Calculated properties

a single Cr adatom on the Cu(110) surface was studied in transition-state theory on r²SCAN+rVV10 (remark: this method missed its lab check on barriers), where its per-path rate constant for hopping in the direction with the second-lowest barrier at 25 °C equals 1.3e-06 s⁻¹, its per-path rate constant for hopping in the direction with the second-lowest barrier at 100 °C equals 0.0068 s⁻¹, its per-path rate constant for hopping in the direction with the second-lowest barrier at 250 °C equals 120 s⁻¹ and its per-path rate constant for hopping in the direction with the second-lowest barrier at 400 °C equals 26000 s⁻¹.

Within transition-state theory on r²SCAN+rVV10, one Cr atom adsorbed on bare NiSi(010) (Pnma, b < a and b < c) (remark: this method missed its lab check on barriers; the adatom is metastable, as it's lower once it enters or rearranges the surface; the thin slab distorts; the surface is metastable, as it has a lower form) is found to have a per-path rate constant for hopping in the direction with the second-lowest barrier at 25 °C of 3.6e-12 s⁻¹, a per-path rate constant for hopping in the direction with the second-lowest barrier at 100 °C of 2.8e-07 s⁻¹, a per-path rate constant for hopping in the direction with the second-lowest barrier at 250 °C of 0.11 s⁻¹ and a per-path rate constant for hopping in the direction with the second-lowest barrier at 400 °C of 130 s⁻¹.

a single Mn adatom on the Mo(211) surface was studied in transition-state theory on PBEsol with r²SCAN+rVV10's prefactor (remark: the same calculation in r2SCAN+rVV10 missed its lab check on barriers), where its per-path rate constant for hopping in the direction with the second-lowest barrier at 25 °C equals 5.5e-15 s⁻¹, its per-path rate constant for hopping in the direction with the second-lowest barrier at 100 °C equals 1.4e-09 s⁻¹, its per-path rate constant for hopping in the direction with the second-lowest barrier at 250 °C equals 0.0020 s⁻¹ and its per-path rate constant for hopping in the direction with the second-lowest barrier at 400 °C equals 5.3 s⁻¹.

one adsorbed silver atom on the (110) surface of Ag was studied in transition-state theory on PBEsol with r²SCAN+rVV10's prefactor (remark: the same calculation in r2SCAN+rVV10 missed its lab check on barriers), where its per-path rate constant for hopping in the direction with the second-lowest barrier at 25 °C equals 9e-07 s⁻¹, its per-path rate constant for hopping in the direction with the second-lowest barrier at 100 °C equals 0.0046 s⁻¹, its per-path rate constant for hopping in the direction with the second-lowest barrier at 250 °C equals 77 s⁻¹ and its per-path rate constant for hopping in the direction with the second-lowest barrier at 400 °C equals 17000 s⁻¹.